First-principles data

C11b Cr2Al [I4/mmm], Ir substituting for Al, 1 in 9 | HSE | substitution energy 0.34 eV
PtPdTe2Se2 [Pc], P substituting for Te (next to 1 Pd, 2 Pt and 1 Se), 1 in 8 | PET-OMAD-S (machine-learned potential) | substitution energy -0.08 eV
stannite Ag2CdSnSe4, substitutional P impurity at the Se site (P_Se), 1 in every 20 substituted | HSE | substitution energy 1.65 eV
ScCoFeSi2 [I-4m2], Os substituting for Fe, 1 in 5 | OFR2 (remark: doubtful: it includes the strain energy of another functional's geometry) | substitution energy 0.05 eV
Cd5ZnSe5Te [Pmm2], Tl substituting for Cd (site 5 of 5), 1 in 10 | WC (remark: doubtful: it includes the strain energy of another functional's geometry) | substitution energy 0.85 eV
Mg2AgGaTe4 (magnesium silver gallium telluride) [I-42m], substitutional Sn impurity at the Ga site (Sn_Ga), 1 in every 4 substituted | PET-OMat-S+D3(BJ) (machine-learned potential) | substitution energy 0.83 eV
RuN2 (ruthenium nitride) [Pnnm], substitutional W impurity at the Ru site (W_Ru), 1 in every 8 substituted | optPBE-vdW | substitution energy -0.53 eV
BaMgLaRuO6 [I-4], substitutional Cs impurity at the Ba site (Cs_Ba), 1 in every 4 substituted | vdW-DF2 (remark: not the ground state; doubtful: it includes the strain energy of another functional's geometry) | substitution energy 4.98 eV
RuPtNi3Al5 intermetallic [P4mm], substitutional Zn impurity at the Al site (Zn_Al) (site 2 of 5), 1 in every 20 substituted | TM (remark: doubtful: it includes the strain energy of another functional's geometry) | substitution energy 0.71 eV
CaNiN (calcium nickel nitride) [P4_2/mmc], substitutional Mg impurity at the Ni site (Mg_Ni), 1 in every 8 substituted | GGA-PBEsol | substitution energy 0.90 eV
Ca2GeS4 [Ama2], substitutional Al impurity at the Ge site (Al_Ge), 1 in every 4 substituted | PET-OMat-S+D3(BJ) (machine-learned potential) | substitution energy -0.62 eV
La2Pt4CuSi3 (lanthanum platinum copper silicide) [C222], substitutional Ru impurity at the Pt site (Ru_Pt) (site 1 of 3), 1 in every 12 substituted | r²SCAN | substitution energy 0.33 eV
GeSi2 [Pm], substitutional Sb impurity at the Si site (Sb_Si) (site 4 of 8), 1 in every 16 substituted | SevenNet-0 (machine-learned potential) | substitution energy 0.39 eV
double perovskite Ba2InSbO6, substitutional Ge impurity at the In site (Ge_In), 1 in every 4 substituted | GGA-PBEsol | substitution energy 0.71 eV
Sc9Al3O2 [P-3m1], Sn substituting for Al (site 1 of 2), 1 in 6 | GGA-PBEsol | substitution energy -0.70 eV
V4Cr3Ir intermetallic [P4/mmm], substitutional Zr impurity at the vanadium site (Zr_V), 1 in every 16 substituted | HSE (remark: doubtful: it includes the strain energy of another functional's geometry) | substitution energy 1.56 eV
NaCrSe2 [R3m], As substituting for Se (site 2 of 2), 1 in 14 | HSE (remark: doubtful: it includes the strain energy of another functional's geometry) | substitution energy 2.27 eV
Ti3Al [P63/mmc], Au substituting for Ti, 1 in 18 | vdW-DF-cx (remark: doubtful: it includes the strain energy of another functional's geometry) | substitution energy -0.19 eV
Y2GaSnGe (yttrium gallium tin germanide) [P2_1/m], substitutional Li impurity at the Ga site (Li_Ga), 1 in every 6 substituted | r²SCAN | substitution energy 0.84 eV
Al4Zr2C5 (aluminum zirconium carbide) [C2/m], substitutional Co impurity at the Al site (Co_Al) (site 2 of 2), 1 in every 12 substituted | r²SCAN | substitution energy 2.31 eV
Cd2HgSe2Te [Cm], Sb substituting for Se (next to 2 Cd and 2 Hg), 1 in 12 | PET-OMat-S (machine-learned potential) | substitution energy 1.35 eV
cubic antiperovskite Ca3GeO [Pm-3m], Sb substituting for Ge, 1 in 8 | mBEEF (remark: doubtful: it includes the strain energy of another functional's geometry) | substitution energy -0.70 eV
Sr2NiSi3 (strontium nickel silicide) [Pmm2], substitutional Fe impurity at the Ni site (Fe_Ni), 1 in every 4 substituted | r²SCAN | substitution energy 1.12 eV
TiWMo2Co12 [P-6m2], Pb substituting for Mo, 1 in 6 | PET-MAD-S 1.6 (machine-learned potential) | substitution energy 2.39 eV